Si_Al substitutional defect at the coincidence-site interface of RuAl(110) and TiN(111) with Ti termination of TiN, area per solute 1.64 nm², supercell with 13:21 surface cells, rotation angle 11.3°, in-plane strains in TiN of 1.7% and -1.2% / DFT (r2SCAN) (remark: not checked against measurements; an idealized interface, with no sites tried inside the TiN; the conductor would break within itself first) / free-surface segregation energy from a substitutional site in bulk RuAl (negative if bound), solute on the RuAl fracture surface: -0.10 eV